{"formula": "SrBiAs (strontium bismuth arsenide)", "sg": "C2/c", "case": "europium substitutional on strontium, sublattice concentration 1/10", "xc": "HSE06", "electronic DOS in a window of about ±0.4 eV centered on the Fermi energy [states/eV per atom]": 0.267, "degree of spin polarisation around EF [%]": 0.78, "M_tot per cell [μB]": 6.97, "maximum site-projected spin moment [μB]": 6.979}
{"formula": "Mg₄AuSn intermetallic", "sg": "R3̄m", "xc": "LDA", "electronic DOS in a window of about ±0.4 eV centered on the Fermi energy [states/eV per atom]": 0.378}
{"formula": "HfNi₂Si₂ (hafnium nickel silicide)", "sg": "I4/mmm", "case": "lithium substitutional on nickel, sublattice concentration 1/10", "xc": "MACE-MPA-0 (machine-learned potential)", "ΔE_sub [eV]": 1.0}
{"formula": "VNiPtSi₃ (vanadium nickel platinum silicide)", "sg": "I2₁2₁2₁", "xc": "optPBE-vdW", "electronic DOS in a window of about ±0.4 eV centered on the Fermi energy [states/eV per atom]": 0.670, "degree of spin polarisation around EF [%]": 24.84, "maximum site-projected spin moment [μB]": 0.499}